Calculated properties

HSE06 with spin-orbit coupling gives Li<sub>2</sub>BeSiSe<sub>4</sub> (I-4) a spin splitting at the conduction edge in HSE06 of 0.000 meV, a linear coefficient of the conduction edge's spin splitting in HSE06 of 0.00 eV Å, a share of Rashba's pattern in the conduction edge's spins in HSE06 of 0.00 %, a valley splitting of the valence edge in HSE06 of 0.000 meV and an excess of the least direct gap over the band gap with spin-orbit coupling in HSE06 of 0.00 eV.